First-principles data

ωB97X-D3(BJ) gives gaseous Sr(C5Me5)2⁺ (doublet, cation of: bis(pentamethylcyclopentadienyl)strontium) a Hirshfeld charge on Sr of 0.70 e, a least positive Hirshfeld charge on one pentamethylcyclopentadienyl ligand of -0.17 e, a most positive Hirshfeld charge on one pentamethylcyclopentadienyl ligand of 0.48 e, an unpaired spin population on strontium from Hirshfeld analysis of 0.05, a lowest Hirshfeld spin population on one pentamethylcyclopentadienyl ligand of 0.00 and a highest Hirshfeld spin population on one pentamethylcyclopentadienyl ligand of 0.95.